{"compound": "wolframite-type scandium niobate", "space_group": "P2/c", "method": "fully quasi-harmonic phonons in HSE06 (with r2SCAN's k-mesh correction)", "mean linear thermal expansivity at room temperature from fully quasi-harmonic HSE06 phonons [ppm/°C]": 4.6}